Calculated properties

When the reaction Al(acac)(CH3)* → Al(CH3)* + acac* on Rh(111) (acac: acetylacetonate) is calculated with harmonic transition-state theory on RPBE//rev-vdW-DF2, the log₁₀ of the forward rate constant kf (s⁻¹) at 200 °C is 1.1, the log₁₀ of the forward rate constant kf (s⁻¹) at 300 °C is 3.3, the log₁₀ of the forward rate constant kf (s⁻¹) at 400 °C is 4.9 and the log10(k_rev/s⁻¹) at 300 °C, per site at unit coverages is 9.8.
When hafnium-site beryllium in monoclinic HfO2 in No. 14 (q = -2, Be relaxed off-site to a vacancy–interstitial-like geometry, no electron–phonon scattering, defect density 1e20 cm⁻³, isotropic average) is calculated with PBEsol (partly with r2SCAN force constants) + T-matrix and Boltzmann transport (remark: the same calculation in r2SCAN missed its lab check on dopants that give free carriers; the defect's scattering is probably a little low; the host's anharmonic force constants fit less well than usual), the lattice thermal conductivity (T = 300 K, boundary mean free path Λb = 20 nm) is 4.43 W/mK, the lattice thermal conductivity (T = 300 K, boundary mean free path Λb = 100 nm) is 6.42 W/mK and the lattice thermal conductivity (T = 300 K, boundary mean free path Λb = 1000 nm) is 8.67 W/mK.
When the reaction [C4H9O3P]H* + Hf(MeCp)2Me(OMe) → [C4H9O3P]Hf(MeCp)2(OMe)* + CH4 (Hf(MeCp)2Me(OMe) = methoxo(methyl)bis(methylcyclopentadienyl)hafnium) at a full inhibitor layer of butylphosphonic acid (bound by BuPO3H2 + OH* → PC4H10O3* + H2O; 3.4 per nm²) on amorphous SiO2 with 4.1 OH/nm² (1.45 nm² supercell) is calculated with ωB97M-V//r2SCAN+rVV10 (remark: not checked against measurements; one patch of a glass that a learned potential made; the slab has a lower form; the top may be a constrained point on the way into the layer), the transition-state level, with the zero of energy at the separated reactants is 0.21 eV.
We ran PBE0-D3(BJ)//ωB97X-D3(BJ) on the reaction TaHF4(g) → TaHF3(g) + F(g) (remark: not checked against measurements) and found that its BDE at 0 K is 5.94 eV.
We ran r2SCAN+rVV10 on one NO molecule in hybrid organosilica glass (SiCOH) with CH2 substituted for one in four bridging oxygens (simulation cell Si32C16O48H32) (bottleneck of one supercell, Si10C3O7 ring, centered 1.62 Å from the nearest atom of the pristine host, shortest guest–host distance 2.10 Å for O···H) (remark: not checked against measurements; the glass is a bond-switching model; the search can miss sites where the gas takes an electron or reacts) and found that its bottleneck energy of the easiest permeation path through the glass, relative to the permeant in vacuum is 0.56 eV, its diffusion barrier (highest point on the lowest-barrier path through the glass, relative to the lowest-energy site) is 0.91 eV and its permeation-barrier zero-point correction ΔE_ZPE is 0.05 eV.
When a-In-Ga-Zn-O (In:Ga:Zn = 1:2:1) containing an O_i defect (at a site where it rests at charge 0 as a peroxide ion, with O bonded to In at 2.11 Å, Zn at 2.11 Å, and O bonded to Ga at 1.85 Å, In at 2.32 Å) is calculated with hybrid DFT (HSE06) (remark: a learned potential made the glass; not checked against measurements, and a related check on crystals missed; a single hole may be bound too weakly; one site in one model), the effective electron correlation energy (U) is -0.65 eV.
When the reaction C(CH3)3* → H* + CH2C(CH3)2(g) (β-hydride elimination; the group's β H atom goes to a surface Ge atom that is two bonds from its site) at the two atoms of one dimer (Ge-C(CH3)3 and Ge-H) on otherwise clean Ge(001)-2×1 (2.56 nm² cell) is calculated with transition-state theory on HSE06-D3(BJ)//r2SCAN+rVV10 (remark: not checked against measurements), the log₁₀ of the first-order rate constant for barrier crossing at 300 °C, in s⁻¹ is -4.0, the log₁₀ of the first-order rate constant for barrier crossing at 400 °C, in s⁻¹ is -1.5 and the log₁₀ of the first-order rate constant for barrier crossing at 500 °C, in s⁻¹ is 0.5.
When a full inhibitor layer of pyridine (bound by pyridine + H* → C5H6N*) on amorphous TiO2 with 4.1 OH/nm² (lateral cell area 1.46 nm², 1.4 molecules per square nanometre) is calculated with r2SCAN+rVV10 (remark: one more molecule would fit; one patch of a glass that a learned potential made), the mean Bader charge summed over the atoms of a molecule's largest adsorbed fragment is 0.86 e and the change in the surface-normal dipole moment per cell compared with the uninhibited surface, positive if its positive end is on the vacuum side is 1.18 e Å.
We ran RPBE ΔSCF on r2SCAN+rVV10 geometries on a Cl atom (in Cl3Mo; bonded to Mo, and to 2 Ru of the surface) of the adsorbed product of the step MoCl4* → MoCl3* + Cl* (earlier: MoCl5 dissociates at its bond to Cl) on bare Ru(0001) (coverage 0.99 per nm²) (remark: its lab check passed, but had no case like this; the product may have lower forms) and found that its Fermi-referenced Cl 2p3/2 XPS binding energy calibrated to a single measured peak is 198.75 eV.
When transfer of one H atom from adsorbed cyclo[C(CHC)CCHCHCH] to the surface, giving cyclo[C(CHC)CCCHCH]*, on the aluminum-terminated (100) facet of RuAl is calculated with rev-vdW-DF2 (remark: not checked against measurements), the ΔrE for separately adsorbed species is 0.33 eV.
We ran r2SCAN on r2SCAN+rVV10 geometries on an S atom (bonded to 2 O and 2 Cl) of gaseous sulfuryl chloride (SO2Cl2) (isolated molecule) and found that its Bader charge on S in the ground state is 2.86 e and its Q_Bader of S (final state, incl. core-hole charge) is 2.18 e.
We ran r2SCAN + spin-orbit coupling on CuAu3 in Pm-3m (r2SCAN structure) and found that its average Fermi velocity is 10.6 ×10⁵ m/s.
We ran transition-state theory on r2SCAN+rVV10 on WCl5 adsorbed on a full inhibitor layer of aniline (bound by aniline → C6H6N* + ½ H2; 2.0 per nm²) on clean W(110) surface (supercell area 1.48 nm², p_gas = 10 Pa) (remark: not checked against measurements; the inhibitors move aside, over an unknown barrier; with estimated vibrations) and found that its log10 of the equilibrium fractional coverage by the intact molecule at 400 °C, ignoring reactions is 0.0.
We ran HSE06 on r2SCAN geometries on an In atom (neighbours O at 2.07, 2.09, 2.20, 2.22 and 2.32 Å; nearest metal Zn at 2.82 Å; 5.71 Å from the defect) at an O vacancy holding one H (charge 0; as H on metal; the missing O was bonded to 1 In, 1 Ga and 1 Zn; nearest metals Zn at 2.1 Å, Ga at 2.2 Å, In at 2.3 Å, Zn at 2.8 Å and In at 3.0 Å) in a-InGaZnO4 (low density, 5.24 g/cc) (remark: not checked against measurements; a learned potential made the glass; this method's Ga and In couplings were 30 to 70% too small in two measured radicals; the isotropic part lacks core polarization; this form is never the stable one in HSE06) and found that its isotropic hyperfine parameter a for In-115 is 51.2 MHz, its principal hyperfine parameter Aii of ¹¹⁵In (smallest in magnitude) is 50.6 MHz, its ¹¹⁵In hyperfine coupling tensor principal component (intermediate in magnitude) is 50.8 MHz and its strongest principal hyperfine coupling to the indium-115 nucleus is 52.1 MHz.
When the gas-phase dissociation V(OH)⁺ → V + OH⁺ is calculated with ωB97M-V//ωB97X-D3(BJ) (remark: not checked against measurements; a ground state's spin is unsure), the dissociation energy at 0 K is 10.55 eV.
When chromium at an interstitial site in h-BN is calculated with DD-RSH-CAM, the nearest-neighbor Cr-N distance (charge state +2) is 2.22 Å, the nearest-neighbor Cr-N distance (charge state +1) is 2.25 Å, the nearest-neighbor Cr-B distance (charge state 0) is 2.28 Å and the nearest-neighbor Cr-B distance (charge state -1) is 2.23 Å.
When the deprotonation of aqueous C4H5O6⁻ to give C4H4O6²⁻ and H⁺ (ligand, in any protonation state: L-tartrate) is calculated with r2SCAN-D4/SMD//B3LYP-D4 with 12 explicit outer waters (remark: the method's mean absolute error on like measurements is 2.0 log units), the pKa (25 °C) is 3.6.
We ran unimolecular rate theory on CCSD(T)//PBE0-D3(BJ) on gaseous Ru(cymene)(tmm) (10 Pa in 100 Pa of N2, cymene: p-cymene, tmm: trimethylenemethane) (remark: the same calculation in ωB97M-V missed its lab check on main-group rates) and found that its log₁₀ k_uni,tot (s⁻¹), upper bound for one-step decomposition at T = 100 °C is -26.6, its log₁₀ k_uni,tot (s⁻¹), upper bound for one-step decomposition at T = 200 °C is -16.8, its log₁₀ k_uni,tot (s⁻¹), upper bound for one-step decomposition at T = 300 °C is -10.4, its log₁₀ k_uni,tot (s⁻¹), upper bound for one-step decomposition at T = 400 °C is -6.0 and its temperature at which the upper bound on the total single-step unimolecular decomposition rate constant reaches 0.01 s⁻¹ is 525 °C.
We ran r2SCAN-D4/SMD//B3LYP-D4 on the aqueous cleavage of the Si-N bond of SiF3-N(SiH3)2 (a cluster model of silicon nitride) by water (helped by H2SO4) (3 further explicit waters, etchant at 1 mol/L, its parts already together, associative path) (remark: this method missed its lab check) and found that its Gibbs energy of the third reaction intermediate (adduct) minus the summed Gibbs energies of the individual reactants at 25 °C is -3.7 kJ mol⁻¹, its Gibbs energy of the fourth transition state relative to the separated reactants (Si-O breaks and 2 H transfers, 25 °C) is 37.7 kJ/mol, its ΔG of adduct intermediate IM4 with respect to the separate reactants at 25 °C is 11.5 kJ mol⁻¹, its G(TS5, Si–N cleavage) − G(separated reactants) at 25 °C is 19.5 kJ mol⁻¹ and its ΔGPC relative to isolated reactants (T = 25 °C) is -19.2 kJ mol⁻¹.
We ran r2SCAN+rVV10 on t-phase ZrO2 (space group P42/nmc) with 6.25 cation% Sn (relaxed lattice parameters and positions (zero stress), one Zr30Sn2O64 SQS, no configurational averaging) (remark: this method missed its lab check) and found that its direction-averaged clamped-strain static permittivity is 52.2, its minimum principal static dielectric constant (clamped, constant strain) is 19.0, its middle eigenvalue of the static dielectric tensor at fixed strain is 68.4 and its largest principal static εr at constant strain is 69.3.
When Gd-doped monoclinic Hf0.5Zr0.5O2 (P21/c) with Gd on 6.25% of cation sites and charge-compensating vacancies on 1.56% of O sites (Hf15Zr15Gd2O63 SQS supercell, one configuration, matched to the polar phase's (001) plane at +3% biaxial strain, own lowest-energy orientation) is calculated with r2SCAN+rVV10, the cell volume normalized per cation site is 35.76 Å3 and the mean in-plane stress (tensile positive) is 3.7 GPa.
When an In atom (neighbours O at 2.04, 2.05, 2.09 and 2.09 Å; nearest metal Ga at 2.83 Å; 4.62 Å from the defect) at an O vacancy holding one H (charge 0; as H on metal; the missing O was bonded to 2 Ga and 1 Zn; nearest metals Ga at 1.7 Å, Zn at 2.0 Å, Ga at 2.8 Å, Ga at 3.3 Å and Ga at 3.3 Å) in amorphous In-Ga-Zn oxide (In:Ga:Zn = 1:3:2) is calculated with HSE06 on r2SCAN geometries (remark: not checked against measurements; a learned potential made the glass; it may ionize in a larger cell; this method's Ga and In couplings were 30 to 70% too small in two measured radicals; the isotropic part lacks core polarization; this form is never the stable one in HSE06), the isotropic hyperfine parameter a for In-115 is 249 MHz, the principal hyperfine parameter Aii of ¹¹⁵In (smallest in magnitude) is 233 MHz, the ¹¹⁵In hyperfine coupling tensor principal component (intermediate in magnitude) is 239 MHz and the strongest principal hyperfine coupling to the indium-115 nucleus is 276 MHz.
When the reaction GeCl2(g) → GeCl2* (addition to dangling bonds; the Ge atom bridges the two sites) at two bonded surface atoms (bare Ge and bare Ge) on H/Si(110) surface, H-covered everywhere but the reaction site (1.25 nm² surface cell) is calculated with HSE06-D3(BJ)//r2SCAN+rVV10 (remark: not checked against measurements; one of the step's bonds has already formed), the precursor-state adsorption energy before reaction (negative = bound) is -0.99 eV.
When an N atom (bonded to 2 C and Si; one of 2 alike) of intact adsorbed SiH(NMe2)3 on amorphous Al2O3 with 7.2 F atoms/nm² (areal coverage of 0.90 per square nanometer) is calculated with r2SCAN+rVV10 (remark: one small patch, and a learned potential made the glass; the surface is metastable, as it has a lower form), the N–C bond length is 1.45 Å, the N–Si bond length is 1.71 Å and the Δz above the uppermost heavy atom of the adsorbate-free surface is 2.7 Å.